Simulation summary

[r²SCAN] PtBiSb [P213]: quadrupole coupling size (Sb) = 47.5 MHz, highest NQR line (Sb) = 14.2 MHz